First-principles data

| compound | case | theory | remark | result |
|---|---|---|---|---|
| free pair of neutral neon and tantalum atoms | lowest electronic state found, relative to the separated-atom limit | scalar-relativistic PBE0 | not checked against measurements | interaction energy (0.25 Å apart) 6976.7 eV; interaction energy (0.3 Å apart) 4489.0 eV; interaction energy (0.35 Å apart) 2974.2 eV; interaction energy (0.4 Å apart) 2048.7 eV; interaction energy (0.45 Å apart) 1458.0 eV; interaction energy (0.5 Å apart) 1060.0 eV |
| a-Ta<sub>2</sub>O<sub>5</sub> slab with 4.7 surface OH per nm² | pyridine adsorbed, lateral cell area: 1.27 nm² | rev-vdW-DF2//r2SCAN+rVV10 | not checked against measurements; one patch of a glass that a learned potential made; the slab has a lower form | molecular adsorption energy (negative if bound) -1.31 eV |